Formula & Theory & Remark & Calculated band gap E$_{g}$ of In$_{0.1875}$Al$_{0.8125}$N [eV] \\
\hline
In$_{0.125}$Al$_{0.625}$Ga$_{0.25}$N/In$_{x}$Al$_{1-x}$N (x = 0.1875) interface (substrate: AlN(10$\bar{1}$0)) & HSE06 with spin–orbit coupling & the electron barrier from the first layer into the second missed its lab check & 4.041 \\